Simulation summary

compound & space group & functional & cell volume per atom [Å3/atom] \\
\hline
Ba$_{2}$CaSeO$_{6}$ & Fm-3m, #225 & DFT-PBEsol & 13.6 \\